Calculated properties

trigonal Cu2InAlO4 (space group P-3m1, #164) | SevenNet-l3i5+D3(BJ) (machine-learned potential) | lowest optical-branch frequency at the BZ center (negative for an imaginary mode): 51.51 cm^-1